Computed values

Q: What does HSE06 hybrid DFT give for Y4AsBiSb2 in Cmmm?
A: The density of states within about 0.4 eV of the Fermi level is 0.105 states/eV per atom, the highest zone-centre vibration of the computed cell is 193.3 cm⁻¹ and the energy of mixing from Y4AsSb3 and Y4AsBi3 in the Cmmm structure is -6.294 meV/atom.

Task: estimate the DFT-LDA result for hexagonal close-packed osmium (remark: doubtful).
Answer: density of states within about 0.4 eV of the Fermi level 0.547 states/eV per atom

Q: What does SOGGA give for BaCu<sub>2</sub> in Cmmm, No. 65?
A: The density of states within about 0.4 eV of the Fermi level is 0.444 states/eV per atom.

Q: What does HSEsol give for LaZnGe in P-6m2, No. 187?
A: The density of states within about 0.4 eV of the Fermi level is 0.496 states/eV per atom and the highest zone-centre vibration of the computed cell is 247.1 cm⁻¹.

Q: What does r2SCAN meta-GGA give for Si<sub>3</sub>As<sub>4</sub> in Fd-3m, No. 227?
A: The density of states within about 0.4 eV of the Fermi level is 0.380 states/eV per atom.

Task: estimate the DFT (PBEsol) result for vanadium diboride in P6<sub>3</sub>/mmc, No. 194.
Answer: density of states within about 0.4 eV of the Fermi level 0.219 states/eV per atom

Q: What does DFT (PBEsol) give for MnGaSn in I4mm, No. 107 (+1.5% biaxial strain in the (001) plane)?
A: The density of states within about 0.4 eV of the Fermi level is 0.662 states/eV per atom, the highest zone-centre vibration of the computed cell is 208.7 cm⁻¹, the largest spin moment on one atom is 2.676 μB, the energy relative to the unstrained cell is 2.910 meV/atom and the mean in-plane stress, positive in tension is 1.821 GPa.

Task: estimate the r2SCAN meta-GGA result for NiSn<sub>2</sub>Pb<sub>2</sub> in Immm, No. 71.
Answer: density of states within about 0.4 eV of the Fermi level 0.497 states/eV per atom and highest zone-centre vibration of the computed cell 194.1 cm⁻¹

Q: What does HSE12s+SOC give for MoTaTi6Ge4 in No. 12?
A: The density of states within about 0.4 eV of the Fermi level is 0.588 states/eV per atom and the energy of mixing from Ti3MoGe2 and Ti3TaGe2 in the Cmmm structure is 6.960 meV/atom.

Task: estimate the HSE06 hybrid DFT result for Ag<sub>3</sub>Cu<sub>2</sub> in C2/m, No. 12.
Answer: density of states within about 0.4 eV of the Fermi level 0.227 states/eV per atom and highest zone-centre vibration of the computed cell 170.5 cm⁻¹

Q: What does HSE06 hybrid DFT give for Rh<sub>3</sub>Ga in Fmmm, No. 69?
A: The density of states within about 0.4 eV of the Fermi level is 0.420 states/eV per atom and the highest zone-centre vibration of the computed cell is 250.6 cm⁻¹.

Q: What does HSE06 hybrid DFT give for MnWPt<sub>10</sub> in C2/m, No. 12 (remark: not the ground state; doubtful)?
A: The density of states within about 0.4 eV of the Fermi level is 0.596 states/eV per atom.

Task: estimate the rev-vdW-DF2 result for FeCu<sub>2</sub>Pt in P4/mmm, No. 123.
Answer: density of states within about 0.4 eV of the Fermi level 0.903 states/eV per atom, spin polarisation near the Fermi level -69.13 % and largest spin moment on one atom 2.925 μB

Q: What does DFT (PBEsol) give for LiMgZn<sub>3</sub>Al in R3m, No. 160 (remark: doubtful)?
A: The density of states within about 0.4 eV of the Fermi level is 0.249 states/eV per atom.

Task: estimate the r2SCAN meta-GGA result for Nb<sub>3</sub>Ru<sub>6</sub>In<sub>2</sub>Ga in Immm, No. 71.
Answer: density of states within about 0.4 eV of the Fermi level 0.191 states/eV per atom, highest zone-centre vibration of the computed cell 242.2 cm⁻¹ and energy of mixing from NbRu2Ga and NbRu2In in the Fm-3m structure 7.597 meV/atom

Q: What does HSE03 give for L12 CrPd<sub>3</sub> in Pm-3m, No. 221?
A: The density of states within about 0.4 eV of the Fermi level is 0.893 states/eV per atom, the spin polarisation near the Fermi level is -15.07 % and the largest spin moment on one atom is 3.828 μB.

Task: estimate the N12 result for Ti<sub>3</sub>Fe<sub>2</sub>Zn in P4/mmm, No. 123.
Answer: density of states within about 0.4 eV of the Fermi level 0.701 states/eV per atom

Q: What does rMS-RPBEl give for NbCr<sub>2</sub>C<sub>2</sub>N in Amm2, No. 38?
A: The density of states within about 0.4 eV of the Fermi level is 0.350 states/eV per atom.

Task: estimate the HSE06 hybrid DFT result for Sc<sub>2</sub>CdGa in Immm, No. 71.
Answer: density of states within about 0.4 eV of the Fermi level 0.506 states/eV per atom

Task: estimate the r2SCAN+D3(BJ)+SOC result for Ta<sub>2</sub>CSe<sub>2</sub> in C2/m, No. 12.
Answer: density of states within about 0.4 eV of the Fermi level 0.206 states/eV per atom

Task: estimate the DFT (PBEsol) result for La2Ta3NbIr4 in C222.
Answer: density of states within about 0.4 eV of the Fermi level 0.631 states/eV per atom, shear modulus (Hill average) 57.17 GPa, Young's modulus (Hill average) 153.9 GPa, highest zone-centre vibration of the computed cell 246.5 cm⁻¹, energy of mixing from LaTa2Ir2 and LaNb2Ir2 in the I4/mmm structure 0.551 meV/atom and Poisson's ratio (Hill average) 0.346

Task: estimate the r2SCAN meta-GGA result for CTiV in P-3m1, No. 164 (4 + 4 superlattice).
Answer: density of states within about 0.4 eV of the Fermi level 0.712 states/eV per atom

Q: What does DFT (PBEsol) give for Hf<sub>3</sub>NbRu<sub>2</sub>Zn<sub>2</sub> in I4mm, No. 107?
A: The density of states within about 0.4 eV of the Fermi level is 0.688 states/eV per atom, the shear modulus (Hill average) is 55.19 GPa, the Young's modulus (Hill average) is 149.2 GPa, the highest zone-centre vibration of the computed cell is 217.7 cm⁻¹, the energy of mixing from Hf2RuZn and Nb2RuZn in the P4/mmm structure is 22.61 meV/atom and the Poisson's ratio (Hill average) is 0.351.

Task: estimate the vdW-DF2 result for RuRh5 in P2/m.
Answer: density of states within about 0.4 eV of the Fermi level 1.543 states/eV per atom

Q: What does rVV10 give for HfZr<sub>3</sub>Se<sub>6</sub>Te<sub>2</sub> in P3m1, No. 156 (-0.75% biaxial strain in the (0001) plane)?
A: The density of states within about 0.4 eV of the Fermi level is 0.251 states/eV per atom, the energy relative to the unstrained cell is 1.157 meV/atom and the mean in-plane stress, positive in tension is -0.848 GPa.

Task: estimate the DFT-LDA result for Nb<sub>2</sub>Mo<sub>5</sub>W in I4/mmm, No. 139.
Answer: density of states within about 0.4 eV of the Fermi level 0.532 states/eV per atom

Q: What does r2SCAN+D3(BJ) give for V<sub>4</sub>Se<sub>5</sub>S<sub>3</sub> in Cm, No. 8?
A: The density of states within about 0.4 eV of the Fermi level is 0.479 states/eV per atom, the spin polarisation near the Fermi level is 67.26 %, the highest zone-centre vibration of the computed cell is 396.3 cm⁻¹, the largest spin moment on one atom is 1.219 μB and the energy of mixing from VSe2 and VS2 in the R-3m structure is -4.778 meV/atom.

Task: estimate the OFR2 result for MnIn in Pm-3m, No. 221 (remark: not the ground state).
Answer: density of states within about 0.4 eV of the Fermi level 0.880 states/eV per atom and largest spin moment on one atom 3.599 μB

Q: What does HSE06 hybrid DFT give for MgRh<sub>6</sub>Si<sub>4</sub> in P-6m2, No. 187?
A: The density of states within about 0.4 eV of the Fermi level is 0.245 states/eV per atom.

Q: What does DFT-LDA give for ZrWO<sub>4</sub> in Pc, No. 7?
A: The density of states within about 0.4 eV of the Fermi level is 0.372 states/eV per atom.

Task: estimate the HSE06 hybrid DFT result for Ta<sub>8</sub>AlGaGe<sub>2</sub> in P422, No. 89.
Answer: density of states within about 0.4 eV of the Fermi level 0.431 states/eV per atom, shear modulus (Hill average) 125.6 GPa, Young's modulus (Hill average) 314.4 GPa, highest zone-centre vibration of the computed cell 427.8 cm⁻¹, energy of mixing from Ta4AlGe and Ta4GaGe in the I422 structure -0.381 meV/atom and Poisson's ratio (Hill average) 0.252

Task: estimate the DFT-LDA result for Hf3Rh6Zn2Ga in Immm (at 15 GPa).
Answer: density of states within about 0.4 eV of the Fermi level 0.425 states/eV per atom